Computed values

## Ta2Nb2Ru5Co [C2/m]
HSE06 results
remark: doubtful: it includes the strain energy of another functional's geometry
E_rel (reference: Cm ordering, 80% unlike pairs): 3.218 meV/atom